{"compound": "amorphous multicomponent oxide with In, Ga and Zn cations in a mole ratio of 4:2:3", "system": "In atom (bonded to 6 O; 3.43 Å from the defect) at an O vacancy holding one H (charge -1; as H on metal; the missing O was bonded to 2 In and 1 Ga; nearest metals In at 1.8 Å, In at 1.8 Å, Ga at 2.1 Å, In at 3.1 Å and Ga at 3.2 Å)", "method": "LAK on r2SCAN geometries", "remark": "such values missed their lab check, which had only other elements; a learned potential made the glass; it may ionize in a larger cell; metals trap two of the electrons, and in HSE06 such forms are almost never as stable as charge +1", "C_Q(¹¹⁵In) [MHz]": 136}